First-principles data

GGA-PBEsol run on AgYSrSTe2 (space group No. 63), (010) surface, film thickness 21.4 Å finished: ionization potential = 3.4 eV
GGA-PBEsol run on In2B2PAs3 (space group Cm), (010) surface, 5.6 Å film finished: ionization potential = 5.0 eV
HSE run on Ag2Ta3 (space group No. 139), (110) surface, film thickness 7.1 Å finished: work function = 4.5 eV
HSE run on monoclinic NbYO4, copper substituting for niobium, 1 in every 4 substituted finished: substitution energy = 13.8 eV
r²SCAN run on Al4Ga2N3P3 (space group No. 8), neutral aluminum vacancy (site 4 of 4), 48 atoms per supercell (remark: doubtful) finished: net spin moment of the cell = 0.333 μB, largest spin moment on one atom = 0.032 μB
HSE run on Be5MnTe6 (space group No. 8) finished: magnetic moment = 0.4 μB/atom
OFR2 run on Al6IrLa (space group No. 123), neutral aluminum self-interstitial, 32-atom supercell, elemental reference states (remark: doubtful: it includes the strain energy of another functional's geometry) finished: formation energy = 0.6 eV
DSH run on tetragonal WBaO4, titanium substituting for barium, 1 in every 4 substituted finished: calculated gap between filled and empty levels = 1.909 eV, net spin moment of the cell = 2 μB, largest spin moment on one atom = 0.778 μB